DFT results

- fluorinated MgO(111), with 13.1 bridging F per nm², recoil ejection of MgF3 from the surface, 19.11 eV outward normal kick, whole MgF3 moiety with shared ligands, anchored by 3 Mg-O and 6 F-Mg bonds, Mg 0.96 Å below the highest atom, 0.91 nm² cell, 0 K, 1 trajectory: r2SCAN molecular dynamics rise of the MgF3 (at 74.6 fs) 3.53 Å